First-principles data

formula, symmetry, system, theory, remark, result
Rb₃BiSe₃, P2₁3, "(110) surface plane, terminated by Se over Rb", r2SCAN+rVV10, -, filled surface states above valence top 0.49 eV; tensile surface stress averaged over directions -0.1 N/m
Ca₃IrO₆, P2₁/c, "(010) surface plane, terminated by O over O", r2SCAN meta-GGA, -, filled surface states above valence top 0.51 eV; tensile surface stress averaged over directions -0.2 N/m
ordered Sr₀.₅Ca₀.₅MnO₃, Pmc2₁, "(010) surface plane, terminated by 2 O over O", r2SCAN+U, -, filled surface states above valence top 0.12 eV; tensile surface stress averaged over directions 0.1 N/m
TiO2-II, Pbcn, "(110) surface, ending in O over Ti", r2SCAN meta-GGA, -, filled surface states above valence top 0.16 eV; tensile surface stress averaged over directions -2.3 N/m
β-lithium metatitanate, C2/c, "(101) surface plane, terminated by Li₂TiO₃ over Li₂TiO₃", r2SCAN meta-GGA, -, filled surface states above valence top 0.24 eV; tensile surface stress averaged over directions 1.8 N/m
SrCaCoF7, Pnma, "(100) surface, ending in F over CaF4", r2SCAN+U, -, filled surface states above valence top 0.52 eV; empty surface states below conduction bottom 0.11 eV; tensile surface stress averaged over directions 0.4 N/m
SbAsO₄, P2₁/m, "(011) surface plane, terminated by a half layer of O over AsO, a half layer of O and Sb", r2SCAN+rVV10, -, filled surface states above valence top 0.43 eV; empty surface states below conduction bottom 0.17 eV; tensile surface stress averaged over directions 0.2 N/m
scheelite-type ScVO4, I41/a, "(112) surface, ending in O over 2 O", r2SCAN meta-GGA, -, filled surface states above valence top 0.25 eV; tensile surface stress averaged over directions 1.2 N/m
BaNi₂(PO₄)₂, R3̄, "(011̄5) surface plane, terminated by O over O", r2SCAN+U, -, filled surface states above valence top 0.64 eV; empty surface states below conduction bottom 1.10 eV; tensile surface stress averaged over directions 0.8 N/m
Ba₅P₄, Pnma, "(010) surface plane, terminated by P over 2 Ba", r2SCAN+rVV10, -, filled surface states above valence top 0.20 eV; tensile surface stress averaged over directions 0.2 N/m
AlVO4, C2221, "(110) surface, ending in O over AlVO2", r2SCAN meta-GGA, -, filled surface states above valence top 0.48 eV; tensile surface stress averaged over directions -0.1 N/m
Zn₂MnPd₂O₈, C2/m, "(311̄) surface plane, terminated by O over O and PdO", r2SCAN meta-GGA, -, filled surface states above valence top 0.38 eV; empty surface states below conduction bottom 0.33 eV; tensile surface stress averaged over directions 1.0 N/m
rhombohedral dibismuth tritelluride, -, "(011̄11) surface plane, terminated by Te (out of BiTe) over Bi (out of BiTe) and Te", r2SCAN+rVV10, -, filled surface states above valence top 0.11 eV; tensile surface stress averaged over directions 0.1 N/m
tetragonal rutile tin(IV) oxide, -, "(101) surface plane, terminated by O over Sn", r2SCAN meta-GGA, -, filled surface states above valence top 0.26 eV; empty surface states below conduction bottom 0.17 eV; tensile surface stress averaged over directions 2.9 N/m
TiTaO4, I41md, "(100) surface, ending in O over TiTaO2", r2SCAN+U, -, filled surface states above valence top 0.54 eV; tensile surface stress averaged over directions 1.1 N/m
Ca₂Ge₃O₈, C2/m, "(311̄) surface plane, terminated by 2 O over Ge", r2SCAN meta-GGA, -, filled surface states above valence top 0.34 eV; tensile surface stress averaged over directions 1.1 N/m
hafnium(IV) sulfide (HfS₂), Fd3̄m, "(111) surface plane, terminated by a half layer of Hf over 4 S", r2SCAN meta-GGA, -, filled surface states above valence top 0.17 eV; tensile surface stress averaged over directions -0.4 N/m
Mg₂ZnO₃, P3̄m1, "(101̄0) surface plane, terminated by O (out of MgO) over Mg (out of MgO) and ZnO", r2SCAN meta-GGA, -, filled surface states above valence top 1.65 eV; empty surface states below conduction bottom 0.23 eV; tensile surface stress averaged over directions -1.1 N/m
Mn3(PO4)2, P21/c, "(10-4) surface, ending in O over O", r2SCAN+U, -, filled surface states above valence top 0.20 eV; tensile surface stress averaged over directions 2.1 N/m
Sr₂YInS₅, Cmc2₁, "(100) surface plane, terminated by Sr₂YInS₅ over Sr₂YInS₅", r2SCAN meta-GGA, -, filled surface states above valence top 0.37 eV; empty surface states below conduction bottom 0.18 eV; tensile surface stress averaged over directions -0.2 N/m
cubic RbNiF3, Pm-3m, "(110) surface, ending in half a plane of F over RbNiF", r2SCAN+U, -, filled surface states above valence top 0.60 eV; empty surface states below conduction bottom 0.17 eV; tensile surface stress averaged over directions 0.0 N/m
Mg3WO6, R-3, "(21-34) surface, ending in MgO over MgO2 and MgW2O5", r2SCAN meta-GGA, -, filled surface states above valence top 1.58 eV; empty surface states below conduction bottom 0.27 eV; tensile surface stress averaged over directions 1.0 N/m
rubidium tellurite (Rb₂TeO₃), C2/m, "(110) surface plane, terminated by O over Te, Rb and O", r2SCAN meta-GGA, -, filled surface states above valence top 0.30 eV; tensile surface stress averaged over directions 0.0 N/m
FeAlO(PO4), P21/c, "(001) surface, ending in O over half a plane of O and FeO2", r2SCAN+U, -, filled surface states above valence top 0.10 eV; empty surface states below conduction bottom 0.53 eV; tensile surface stress averaged over directions 0.5 N/m
Y₂HfO₅, Cmcm, "(100) surface plane, terminated by Y₂HfO₅ over Y₂HfO₅", r2SCAN meta-GGA, -, filled surface states above valence top 0.34 eV; empty surface states below conduction bottom 0.43 eV; tensile surface stress averaged over directions 1.3 N/m
ceria (CeO2), Fm-3m, "(110) surface, ending in CeO2 over CeO2", r2SCAN meta-GGA, -, filled surface states above valence top 0.35 eV; tensile surface stress averaged over directions 1.4 N/m
K6Co2O7, P21/c, "(10-2) surface, ending in O over K", r2SCAN+U, -, filled surface states above valence top 0.14 eV; tensile surface stress averaged over directions 0.5 N/m
SrRu₂O₆, P3̄1m, "(0001) surface plane, terminated by a half layer of Sr over 3 O", r2SCAN meta-GGA, -, filled surface states above valence top 0.15 eV; tensile surface stress averaged over directions -1.0 N/m
neodymium metaphosphate (NdP₃O₉), C222₁, "(010) surface plane, terminated by 2 O over 2 P", r2SCAN meta-GGA, 4f levels left out, filled surface states above valence top 1.35 eV; empty surface states below conduction bottom 0.15 eV; tensile surface stress averaged over directions 1.6 N/m
SnVO₄, Cmmm, "(010) surface plane, terminated by O over SnVO₂", r2SCAN+U, -, filled surface states above valence top 0.36 eV; empty surface states below conduction bottom 0.14 eV; tensile surface stress averaged over directions 0.9 N/m
jeppeite (K2Ti6O13), C2/m, "(010) surface, ending in K2Ti6O13 over K2Ti6O13", r2SCAN meta-GGA, -, filled surface states above valence top 0.25 eV; tensile surface stress averaged over directions 1.7 N/m
Mg2NiO3, C2/m, "(10-1) surface, ending in Mg2NiO3 over Mg2NiO3", r2SCAN+U, -, filled surface states above valence top 0.18 eV; empty surface states below conduction bottom 0.73 eV; tensile surface stress averaged over directions 3.5 N/m